Computed values

According to SCAN, MnTaMoIr in F-43m (remark: doubtful) has a net magnetic moment of 0.77 μB per atom.

According to HSE06, Mg7Li in P-6m2 (remark: doubtful: it includes the strain energy of another functional's geometry) has a formation energy of -0.02 eV per atom.